{"formula": "gaseous AlMe(vinyl)", "case": "name: methyl(vinyl)aluminium", "xc": "CCSD(T)//ωB97X-D3(BJ)", "remark": "not checked against measurements", "vertical ionization energy [eV]": 7.07, "adiabatic ionization energy [eV]": 6.24, "vertical electron affinity [eV]": 0.72, "adiabatic electron affinity [eV]": 1.10, "anion vertical detachment energy [eV]": 1.35}
{"formula": "o-HfO2", "sg": "Pca21, #29", "case": "Ti_{Hf}-v_{O}, most favourable atomic arrangement for each defect charge", "xc": "r2SCAN", "remark": "not checked against measurements", "relaxation volume (charge -1, Fermi level at the valence band top) [Å³]": -2.6, "relaxation volume (charge -1, Fermi level at the conduction band bottom) [Å³]": -4.3}
{"formula": "gas-phase reaction GeMeF3 → GeMeF2 + F", "xc": "ωB97M(2)//PBE0-D3(BJ)", "bond dissociation enthalpy at 298 K [kJ/mol]": 541.2}
{"formula": "α-quartz SiO2", "sg": "P3221", "case": "As on Si's site next to N on O's site, charge -1, spin 1/2, about C1 symmetry, nucleus: O with 1 Si at 1.61 Å and 1 As at 1.80 Å, 1.8 Å from the atom with the most spin", "xc": "DD-PBE0 on HSE06 geometries", "remark": "this charge is never the stable one", "isotropic ¹⁷O hyperfine coupling a [MHz]": -51.8, "axial ¹⁷O hyperfine coupling b (A∥ = a + 2b) [MHz]": -4.14, "quadrupole coupling eQVzz/h of ¹⁷O [MHz]": -7.35, "net spin on the atom (in its Voronoi cell) [electrons]": 0.026}